Q: What does r2SCAN give for cubic SiC (3C, F-43m) with 6.25% of the carbon atoms replaced by indium (3.0×10²¹ cm⁻³) (periodically repeated neutral impurity with -43m point symmetry, at the pure host's r2SCAN lattice constants) (remark: not checked against measurements)?
A: The mean nearest-neighbor distance of In is 2.288 Å, the displacement of In from the lattice site is 0.00 Å, the magnetic moment per dopant is 0.10 μB and the mean nearest-neighbor distance of the replaced atom in the undoped host is 1.887 Å.

Task: estimate the r2SCAN result for In-doped SiGe (F-43m, 8.7×10²⁰ cm⁻³, 3.7% of Si sites substituted) (ordered alloy, periodic dopants (q = 0, site sym. -43m), undoped r2SCAN cell) (remark: not checked against measurements).
Answer: mean nearest-neighbor distance of In 2.543 Å, displacement of In from the lattice site 0.00 Å and mean nearest-neighbor distance of the replaced atom in the undoped host 2.402 Å